Calculated properties

InLiMg$_{2}$Te$_{4}$ in I$\bar{4}$2m, temperature: 300, mass of: Mg, mass: 112.4 by Boltzmann equation in r²SCAN+rVV10, with Mg's mass set to 112.4 → average lattice thermal conductivity at room temperature (BTE, r2SCAN) with the atomic mass of one element changed 4.69 W/m-K, lattice thermal conductivity along the most conductive direction at room temperature (BTE, r2SCAN, atomic mass of one element changed) 5.10 W/m-K, lattice thermal conductivity along the least conductive direction at room temperature (BTE, r2SCAN, one element's atomic mass modified) 4.48 W/m-K, lattice thermal conductivity anisotropy κ$_{max}$/κ$_{min}$ at room temperature with one element's mass changed (BTE, r2SCAN) 1.14, orientationally averaged lattice thermal conductivity κ$_{l}$ at room temperature with monoisotopic elements and mass substitution on one species (Peierls–Boltzmann equation, r2SCAN) 4.79 W/m-K, r²SCAN BTE mode-averaged phonon linewidth normalized by frequency at room temperature with mass substitution on one element 1.58 %
chalcopyrite As$_{2}$BeSi in I$\bar{4}$2d, temperature: 300, mass of: Si, mass: 72.6 by Boltzmann equation in r²SCAN+rVV10, with Si's mass set to 72.6 → average lattice thermal conductivity at room temperature (BTE, r2SCAN) with the atomic mass of one element changed 60.48 W/m-K, lattice thermal conductivity along the most conductive direction at room temperature (BTE, r2SCAN, atomic mass of one element changed) 60.95 W/m-K, lattice thermal conductivity along the least conductive direction at room temperature (BTE, r2SCAN, one element's atomic mass modified) 59.53 W/m-K, lattice thermal conductivity anisotropy κ$_{max}$/κ$_{min}$ at room temperature with one element's mass changed (BTE, r2SCAN) 1.02, orientationally averaged lattice thermal conductivity κ$_{l}$ at room temperature with monoisotopic elements and mass substitution on one species (Peierls–Boltzmann equation, r2SCAN) 61.68 W/m-K, r²SCAN BTE mode-averaged phonon linewidth normalized by frequency at room temperature with mass substitution on one element 0.25 %
Al$_{2}$S$_{2}$Se$_{2}$Zn in C2, temperature: 300, mass of: S, mass: 79.0 by Boltzmann equation in r²SCAN+rVV10, with S's mass set to 79 → average lattice thermal conductivity at room temperature (BTE, r2SCAN) with the atomic mass of one element changed 10.43 W/m-K, lattice thermal conductivity along the most conductive direction at room temperature (BTE, r2SCAN, atomic mass of one element changed) 11.73 W/m-K, lattice thermal conductivity along the least conductive direction at room temperature (BTE, r2SCAN, one element's atomic mass modified) 9.49 W/m-K, lattice thermal conductivity anisotropy κ$_{max}$/κ$_{min}$ at room temperature with one element's mass changed (BTE, r2SCAN) 1.24, orientationally averaged lattice thermal conductivity κ$_{l}$ at room temperature with monoisotopic elements and mass substitution on one species (Peierls–Boltzmann equation, r2SCAN) 10.73 W/m-K, r²SCAN BTE mode-averaged phonon linewidth normalized by frequency at room temperature with mass substitution on one element 0.70 %
GeP$_{4}$SiZn$_{2}$ in I$\bar{4}$, temperature: 300, grain: 20, mass of: Si, mass: 70.0 by Boltzmann equation in r²SCAN, with Si's mass set to 70 → average lattice thermal conductivity at room temperature (BTE, r2SCAN) with the atomic mass of one element changed 40.23 W/m-K, lattice thermal conductivity along the most conductive direction at room temperature (BTE, r2SCAN, atomic mass of one element changed) 40.43 W/m-K, lattice thermal conductivity along the least conductive direction at room temperature (BTE, r2SCAN, one element's atomic mass modified) 39.84 W/m-K, lattice thermal conductivity anisotropy κ$_{max}$/κ$_{min}$ at room temperature with one element's mass changed (BTE, r2SCAN) 1.01, orientationally averaged lattice thermal conductivity κ$_{l}$ at room temperature with monoisotopic elements and mass substitution on one species (Peierls–Boltzmann equation, r2SCAN) 42.71 W/m-K, r²SCAN BTE mode-averaged phonon linewidth normalized by frequency at room temperature with mass substitution on one element 0.80 %
Zn3TeS2 in Cc, temperature: 300, mass of: Te, mass: 32.1 by Boltzmann equation in r²SCAN, with Te's mass set to 32.1 → average lattice thermal conductivity at room temperature (BTE, r2SCAN) with the atomic mass of one element changed 18.63 W/m-K, lattice thermal conductivity along the most conductive direction at room temperature (BTE, r2SCAN, atomic mass of one element changed) 20.02 W/m-K, lattice thermal conductivity along the least conductive direction at room temperature (BTE, r2SCAN, one element's atomic mass modified) 17.71 W/m-K, lattice thermal conductivity anisotropy κ$_{max}$/κ$_{min}$ at room temperature with one element's mass changed (BTE, r2SCAN) 1.13, orientationally averaged lattice thermal conductivity κ$_{l}$ at room temperature with monoisotopic elements and mass substitution on one species (Peierls–Boltzmann equation, r2SCAN) 19.65 W/m-K, r²SCAN BTE mode-averaged phonon linewidth normalized by frequency at room temperature with mass substitution on one element 1.97 %
half-Heusler PtSbSc in F$\bar{4}$3m, temperature: 300, mass of: Sc, mass: 12.0 by Boltzmann equation in r²SCAN, with Sc's mass set to 12 → average lattice thermal conductivity at room temperature (BTE, r2SCAN) with the atomic mass of one element changed 15.12 W/m-K, lattice thermal conductivity along the most conductive direction at room temperature (BTE, r2SCAN, atomic mass of one element changed) 15.12 W/m-K, lattice thermal conductivity along the least conductive direction at room temperature (BTE, r2SCAN, one element's atomic mass modified) 15.12 W/m-K, lattice thermal conductivity anisotropy κ$_{max}$/κ$_{min}$ at room temperature with one element's mass changed (BTE, r2SCAN) 1.00, orientationally averaged lattice thermal conductivity κ$_{l}$ at room temperature with monoisotopic elements and mass substitution on one species (Peierls–Boltzmann equation, r2SCAN) 15.32 W/m-K, r²SCAN BTE mode-averaged phonon linewidth normalized by frequency at room temperature with mass substitution on one element 0.36 %
Sr6CdZr(BO3)6 in R-3, temperature: 300, mass of: Cd, mass: 24.0 by Boltzmann equation in r²SCAN, with Cd's mass set to 24 → average lattice thermal conductivity at room temperature (BTE, r2SCAN) with the atomic mass of one element changed 1.43 W/m-K, lattice thermal conductivity along the most conductive direction at room temperature (BTE, r2SCAN, atomic mass of one element changed) 1.69 W/m-K, lattice thermal conductivity along the least conductive direction at room temperature (BTE, r2SCAN, one element's atomic mass modified) 1.30 W/m-K, lattice thermal conductivity anisotropy κ$_{max}$/κ$_{min}$ at room temperature with one element's mass changed (BTE, r2SCAN) 1.30, orientationally averaged lattice thermal conductivity κ$_{l}$ at room temperature with monoisotopic elements and mass substitution on one species (Peierls–Boltzmann equation, r2SCAN) 1.44 W/m-K, r²SCAN BTE mode-averaged phonon linewidth normalized by frequency at room temperature with mass substitution on one element 3.85 %
LiGaS2 in Pna21, temperature: 300, mass of: Li, mass: 63.5 by Boltzmann equation in r²SCAN, with Li's mass set to 63.5 → average lattice thermal conductivity at room temperature (BTE, r2SCAN) with the atomic mass of one element changed 6.37 W/m-K, lattice thermal conductivity along the most conductive direction at room temperature (BTE, r2SCAN, atomic mass of one element changed) 6.89 W/m-K, lattice thermal conductivity along the least conductive direction at room temperature (BTE, r2SCAN, one element's atomic mass modified) 6.03 W/m-K, lattice thermal conductivity anisotropy κ$_{max}$/κ$_{min}$ at room temperature with one element's mass changed (BTE, r2SCAN) 1.14, orientationally averaged lattice thermal conductivity κ$_{l}$ at room temperature with monoisotopic elements and mass substitution on one species (Peierls–Boltzmann equation, r2SCAN) 6.55 W/m-K, r²SCAN BTE mode-averaged phonon linewidth normalized by frequency at room temperature with mass substitution on one element 1.53 %
In$_{5}$PbSb$_{3}$Te in P1, temperature: 300, mass of: Pb, mass: 118.7 by Boltzmann equation in r²SCAN+rVV10, with Pb's mass set to 118.7 (remark: without scattering by electrons; metallic, and in good metals electrons carry most of the heat; the lattice part leaves out scattering by electrons, so may be too high) → average lattice thermal conductivity at room temperature (BTE, r2SCAN) with the atomic mass of one element changed 3.72 W/m-K, lattice thermal conductivity along the most conductive direction at room temperature (BTE, r2SCAN, atomic mass of one element changed) 3.78 W/m-K, lattice thermal conductivity along the least conductive direction at room temperature (BTE, r2SCAN, one element's atomic mass modified) 3.64 W/m-K, lattice thermal conductivity anisotropy κ$_{max}$/κ$_{min}$ at room temperature with one element's mass changed (BTE, r2SCAN) 1.04, orientationally averaged lattice thermal conductivity κ$_{l}$ at room temperature with monoisotopic elements and mass substitution on one species (Peierls–Boltzmann equation, r2SCAN) 3.73 W/m-K, lattice thermal conductivity along the a axis at room temperature from the Boltzmann transport equation in r2SCAN with the atomic mass of one element changed 3.76 W/m-K
Mg2ZnS3 in Cc, temperature: 300, mass of: S, mass: 79.0 by Boltzmann equation in r²SCAN, with S's mass set to 79 → average lattice thermal conductivity at room temperature (BTE, r2SCAN) with the atomic mass of one element changed 16.94 W/m-K, lattice thermal conductivity along the most conductive direction at room temperature (BTE, r2SCAN, atomic mass of one element changed) 17.93 W/m-K, lattice thermal conductivity along the least conductive direction at room temperature (BTE, r2SCAN, one element's atomic mass modified) 15.96 W/m-K, lattice thermal conductivity anisotropy κ$_{max}$/κ$_{min}$ at room temperature with one element's mass changed (BTE, r2SCAN) 1.12, orientationally averaged lattice thermal conductivity κ$_{l}$ at room temperature with monoisotopic elements and mass substitution on one species (Peierls–Boltzmann equation, r2SCAN) 17.55 W/m-K, r²SCAN BTE mode-averaged phonon linewidth normalized by frequency at room temperature with mass substitution on one element 0.70 %
LiAlSe2 in Pna21, temperature: 300, mass of: Al, mass: 114.8 by Boltzmann equation in r²SCAN, with Al's mass set to 114.8 → average lattice thermal conductivity at room temperature (BTE, r2SCAN) with the atomic mass of one element changed 7.44 W/m-K, lattice thermal conductivity along the most conductive direction at room temperature (BTE, r2SCAN, atomic mass of one element changed) 8.11 W/m-K, lattice thermal conductivity along the least conductive direction at room temperature (BTE, r2SCAN, one element's atomic mass modified) 7.03 W/m-K, lattice thermal conductivity anisotropy κ$_{max}$/κ$_{min}$ at room temperature with one element's mass changed (BTE, r2SCAN) 1.15, orientationally averaged lattice thermal conductivity κ$_{l}$ at room temperature with monoisotopic elements and mass substitution on one species (Peierls–Boltzmann equation, r2SCAN) 7.62 W/m-K, r²SCAN BTE mode-averaged phonon linewidth normalized by frequency at room temperature with mass substitution on one element 1.06 %
InPSi in Imm2, temperature: 300, mass of: P, mass: 74.9 by Boltzmann equation in r²SCAN+rVV10, with P's mass set to 74.9 → average lattice thermal conductivity at room temperature (BTE, r2SCAN) with the atomic mass of one element changed 23.70 W/m-K, lattice thermal conductivity along the most conductive direction at room temperature (BTE, r2SCAN, atomic mass of one element changed) 28.49 W/m-K, lattice thermal conductivity along the least conductive direction at room temperature (BTE, r2SCAN, one element's atomic mass modified) 20.40 W/m-K, lattice thermal conductivity anisotropy κ$_{max}$/κ$_{min}$ at room temperature with one element's mass changed (BTE, r2SCAN) 1.40, orientationally averaged lattice thermal conductivity κ$_{l}$ at room temperature with monoisotopic elements and mass substitution on one species (Peierls–Boltzmann equation, r2SCAN) 23.84 W/m-K, r²SCAN BTE mode-averaged phonon linewidth normalized by frequency at room temperature with mass substitution on one element 0.46 %